Simulation summary

Within r²SCAN+U, Sr2MnTiO6 (Fm-3m, no. 225) (temp. 600 K) is found to have a frequency below which heat is carried (50%) of 150 cm-1 and a frequency below which heat is carried (90%) of 379 cm-1.

TaO2I (Cmcm) (at 300 K) was studied in r²SCAN+rVV10, where its frequency below which heat is carried (50%) equals 76 cm-1 and its frequency below which heat is carried (90%) equals 243 cm-1.

MnHC2O3 (P21/c, no. 14) (temp. 300 K) was studied in r²SCAN, where its frequency below which heat is carried (50%) equals 53 cm-1 and its frequency below which heat is carried (90%) equals 151 cm-1.

Within r²SCAN, LiNbO3-type lithium osmate (temp. 600 K) is found to have a frequency below which heat is carried (50%) of 76 cm-1 and a frequency below which heat is carried (90%) of 227 cm-1.

K2ThTeO6 (Fm-3m, no. 225) (temp. 300 K) was studied in r²SCAN, where its frequency below which heat is carried (50%) equals 84 cm-1 and its frequency below which heat is carried (90%) equals 168 cm-1.

Ag2MgTiS4 (I-4) (at 300 K) was studied in r²SCAN, where its frequency below which heat is carried (50%) equals 24 cm-1 and its frequency below which heat is carried (90%) equals 117 cm-1.

Within r²SCAN, La3AgSnS7 (P63, no. 173) (temp. 300 K) is found to have a frequency below which heat is carried (50%) of 37 cm-1 and a frequency below which heat is carried (90%) of 74 cm-1.

CdI2-type VI2 (P-3m1) (at 600 K) was studied in r²SCAN+U+rVV10, where its frequency below which heat is carried (50%) equals 51 cm-1 and its frequency below which heat is carried (90%) equals 76 cm-1.

MnGeS3 (P21/c, no. 14) (temp. 300 K) was studied in r²SCAN+rVV10, where its frequency below which heat is carried (50%) equals 42 cm-1 and its frequency below which heat is carried (90%) equals 129 cm-1.

Within r²SCAN, AuP (Imma) (at 600 K) is found to have a frequency below which heat is carried (50%) of 41 cm-1 and a frequency below which heat is carried (90%) of 196 cm-1.

tantalum(III) nitride (TaN) (I41md, no. 109) (temp. 600 K) was studied in r²SCAN, where its frequency below which heat is carried (50%) equals 163 cm-1 and its frequency below which heat is carried (90%) equals 212 cm-1.

Within r²SCAN+rVV10, Zr2Br3Cl3 (P-62m) (at 300 K) is found to have a frequency below which heat is carried (50%) of 46 cm-1 and a frequency below which heat is carried (90%) of 149 cm-1.